BaTiO₃ perovskite, (001) film at -1% biaxial strain, space group Cm
functional: DD-PBE0 on r2SCAN+rVV10 geometries
remark: not checked against measurements; functionals give different space groups
computed band gap: 3.57 eV

wurtzite GaN, N self-interstitial (Nᵢ), charge 0, spin 1/2, about Cs symmetry, nucleus: Ga with 4 N at 1.88 to 1.94 Å, 1.88 Å from the atom with the most spin
functional: hybrid DFT (HSE06)
remark: the isotropic part lacks core polarization
isotropic ⁶⁹Ga hyperfine coupling a: -76.8 MHz
axial ⁶⁹Ga hyperfine coupling b (A∥ = a + 2b): -1.87 MHz

methyl-terminated amorphous SiO₂ with residual OH (2.8 Si-CH₃ and 1.4 OH per nm²), a model of SiOCH, RuO4 adsorbed on a full inhibitor layer of butanoic acid (bound by nPrCOOH + OH* → C4H7O2* + H2O; 0.7 per nm²), 1.45 nm² cell, gas at 10 Pa
functional: transition-state theory on rev-vdW-DF2//r2SCAN+rVV10
remark: not checked against measurements; one patch of a glass that a learned potential made; the slab may have a lower form; with estimated vibrations
log10 of the equilibrium fractional coverage by the intact molecule, ignoring reactions (250 °C): -9.6

bare (110) face of molybdenum, reaction Mo(NtBu)2(NMe2)2 → Mo(NtBu)2(NMe2)* + NMe2* (Mo(NtBu)2(NMe2)2 = bis(tert-butylimido)bis(dimethylamido)molybdenum) at a full inhibitor layer of ethanol (bound by EtOH → C2H5O* + ½ H2; 5.9 per nm²), less one molecule per cell,, 1.54 nm² cell, gas at 10 Pa
functional: transition-state theory on r2SCAN+rVV10
remark: not checked against measurements; a lower path may exist; from a constrained structure, not a true saddle; the inhibitors move aside, over an unknown barrier; the reference layer relaxed to a lower form; with estimated vibrations
Arrhenius activation energy of the reaction from the adsorbed state (250 °C): 2.07 eV
log10 of the prefactor of the reaction from the adsorbed state in s⁻¹ (250 °C): 8.5
log10 of the rate constant of the reaction from the adsorbed state in s⁻¹ (250 °C): -11.5
log10 of the forward rate per site in s⁻¹, ignoring the reverse reaction (250 °C): -20.8

NMe3 adsorbed on fluorinated α-Al2O3(0001), with 15.3 bridging F per nm², coverage 0.73 per nm², intact
functional: r2SCAN+rVV10
shortest nonbonded distance from adsorbate N to surface Al: 3.10 Å

O migration toward the Al/Ni-terminated (110) face of NiAl from just beneath it, 1.4 O atoms/nm², from its most stable site 2.15 to 4.3 Å deep to that up to 2.15 Å deep
functional: rev-vdW-DF2
remark: not checked against measurements
rate prefactor (300 °C): 6.2e+12 s⁻¹

In₂O₃ with an amorphous structure, In atom (bonded to 6 O; 2.83 Å from the defect) at interstitial H (charge +1; as a hydroxyl; nearest metals In at 2.7 Å, In at 2.7 Å, In at 2.8 Å, In at 3.1 Å and In at 3.3 Å)
functional: DFT (r2SCAN)
remark: not checked against measurements; a learned potential made the glass; includes a lasting rearrangement of the glass; without the cell's charged background, about 0.2 eV higher per unit of positive charge; with the core hole its sign may differ
initial-state In 1s binding-energy shift (relative to its element's mean in the defect-free film): 0.15 eV
initial-state In 1s binding-energy shift (relative to the same atom without the defect): -0.01 eV

the gas-phase dissociative ionization e⁻ + TiI3 → TiI2⁺ + I + 2 e⁻
functional: PBE0-D3(BJ)//ωB97X-D3(BJ)
remark: not checked against measurements; includes a large, rough spin-orbit shift
thermochemical threshold energy at 0 K: 10.73 eV